Computed values

formula & case & functional & remark & 0/-1 trap level above the Si0.75Ge0.25 valence band edge [eV] \\
\hline
vacancy on the Si site near the interface of HfO2/SiO2 on Si0.75Ge0.25(001) pseudomorphic to Si & interface 4 (SiO2 at the lower (001) face of Si0.75Ge0.25), 3.1 Å into Si0.75Ge0.25, bonded to 2 Ge + 2 Si & r²SCAN & one site in one model; a nearby site is lower; a lower state of another sort isn't counted; not converged with the cell's size; the same calculation in HSE06 missed its lab check & 0.04 \\
SiO2 on Si0.75Ge0.25(110) coherently strained to Si & Si dangling bond (backed by three Si, a centre of the Pb family) with B in place of the Si near the interface, Si0.75Ge0.25 side of interface 2, d = 0.8 Å & TASK & one site in one model; the same calculation in HSE06 missed its lab check & 0.75 \\
N on Si's site near the interface of pseudomorphic Si0.75Ge0.25 on Si(001) & Si side of interface 1, 2.4 Å in, site bound to 4 Si & TASK & one site in one model; the same calculation in HSE06 missed its lab check & 0.53 \\